r2SCAN on r2SCAN+rVV10 geometries gives an N atom (in a molecule with no bond to the surface; bonded to 2 C and Hf; one of 3 alike) of intact adsorbed HfCp(NMe2)3 on β-Si3N4(0001) with 6.0 NH2 and 6.0 NH per nm² (coverage 0.67 per nm²) a Bader charge on N in the ground state of -1.30 e, a q_Bader(N) with the core hole (hole charge included) of -1.20 e, a gain in QTAIM electron population of the adsorbate due to the core hole (exaggerates the charge transfer) of 0.05 and a spread of the N 1s initial-state shifts across like atoms (highest minus lowest) of 0.23 eV.